Simulation summary

Crystal & Space group & Case & Method & Remark & Result \\
\hline
zinc gallium tin nitride ZnGa2SnN4 & Pmm2 & Pb replacing Sn, 1 in 4 & HISS & doubtful & calculated largest gap near E_F 1.550 eV \\
lanthanum phosphide La3P2 & R-3m & (11-20) surface plane, 8.3 Å film & r2SCAN & - & WF 2.62 eV \\
palladium tin fluoride PdSnF6 & P-31c & - & optB88-vdW & - & density of states within about 0.4 eV of the Fermi energy 0.619 states/eV per atom \\
Hf-Ni-Zn-Al compound HfNi2ZnAl4 & I4/mmm & neutral Hf-site vacancy, 32-atom cell & PBEsol & - & density of states within about 0.4 eV of the Fermi energy 0.401 states/eV per atom \\
C49 HfGe2 & - & (100) surface plane, 9.5 Å film & HSE06 & - & density of states within about 0.2 eV of the Fermi energy 0.412 states/eV per atom \\
MgLa2IrO6 & - & (010) film, about 8 Å thick, with Se for the outermost O & HSE06 & - & WF 4.88 eV \\
GaB4P4Sb & Imm2 & - & r2SCAN+SOC & - & density of states within about 0.4 eV of the Fermi energy 0.030 states/eV per atom \\
Co-Ni-Ga compound Co2NiGa3 & P4/mmm & - & r2SCAN & - & a-axis lattice constant 2.775 Å; unit-cell edge length c 9.090 Å; ρ 9.152 g/cm3; average nearest-neighbour interatomic distance 2.472 Å; smallest interatomic separation 2.463 Å \\
Cs-Rb-Bi compound Cs3Rb3Bi2 & P3m1 & (11-20) surface plane, 9.7 Å film & PBEsol & - & average nearest-neighbour interatomic distance 3.724 Å; slab thickness between the outermost nuclei 7.313 Å; smallest interatomic separation 3.591 Å \\
scandium indium gallium nitride Sc2In3GaN6 & C2/m & (100) surface plane, 9.6 Å film & HSE06 & - & electron affinity χ 4.15 eV \\
Cd4HgS3Se2 & Imm2 & - & GW (G0W0 from r2SCAN) & - & calculated bandgap energy 1.37 eV \\
molybdenum nickel silicide MoNi2Si2 & P4/mbm & (100) surface plane, 16.8 Å film & PBEsol & - & surface energy γ 2.47 J m⁻² \\
Y-Sc-Ag-Zn compound YScAgZn & F-43m & Hg replacing Zn, 1 in 8 & PET-OMat-S (machine-learned potential) & - & ΔE_sub -0.27 eV \\
Ta2PtNiCu2Al2 & P-4m2 & - & LDA & - & calculated bandgap energy 0.00 eV \\
cesium manganese chloride CsMnCl3 & Pm-3m & neutral Cl-on-Mn antisite, 30-atom cell & PBEsol & - & M_tot per cell 2 μ_B; largest local magnetic moment (spin contribution) 4.232 μ_B \\
CaCuO2 & Cmmm & (110) surface, 13.5 Å film & r2SCAN+D3(BJ)-ATM & - & WF 5.85 eV \\